Calculated properties

[vdW-DF-cx] ZrPt3Si3Ge (Pm), (001) in-plane biaxial strain of +2%, no out-of-plane cell relaxation: density of states within about 0.2 eV of the Fermi level = 0.438 states/eV per atom
[PBE+D3(BJ)] CuSnO2, sheet, +2% uniaxial strain along a shortest lattice vector (remark: doubtful): density of states within about 0.2 eV of the Fermi level = 0.245 states/eV per atom, energy relative to the unstrained cell = 2.343 meV/atom